GGA-PBEsol run on tin ditelluride (SnTe₂) (space group P3̄m1, trigonal) finished: density of states within about 0.2 eV of the Fermi level = 0.544 states/eV per atom, mean Fermi velocity = 9.248 10⁵ m/s